DFT results

Within r2SCAN, MgPd2Zn10 intermetallic (Fmmm) is found to have a Bader partial charge averaged over Mg sites of 1.60 e, a Bader partial charge averaged over Pd sites of -0.73 e and a Bader partial charge averaged over Zn sites of -0.01 e.
Within r2SCAN+U, MnSnO(PO4) (P-1) is found to have a Bader partial charge averaged over Mn sites of 1.60 e, a Bader partial charge averaged over Sn sites of 2.00 e, a Bader partial charge averaged over P sites of 3.87 e and a Bader partial charge averaged over O sites of -1.49 e.
FeP4O12 (P-1) was studied in r2SCAN+U, where its Bader partial charge averaged over Fe sites equals 2.10 e, its Bader partial charge averaged over P sites equals 3.88 e and its Bader partial charge averaged over O sites equals -1.47 e.
Within r2SCAN+rVV10, lanthanum platinum telluride (La4PtTe3) (Cmmm) is found to have a Bader partial charge averaged over La sites of 1.55 e, a Bader partial charge averaged over Pt sites of -2.07 e and a Bader partial charge averaged over Te sites of -1.37 e.